{"compound": "tetragonal Li4NBr", "space_group": "P4/mmm", "method": "DFT (r2SCAN)", "density ρ [g/cm3]": 2.59, "formation energy ΔEcp relative to the most competing phases [meV/atom]": 40, "cohesive energy of the solid [eV atom⁻¹]": 2.93}
{"compound": "monoclinic Sn3Nb5O15", "space_group": "Cm", "method": "DFT (r2SCAN)", "density ρ [g/cm3]": 5.42, "formation energy ΔEcp relative to the most competing phases [meV/atom]": 78, "cohesive energy of the solid [eV atom⁻¹]": 6.13, "Fermi-level density of states [per eV per atom]": 0.15}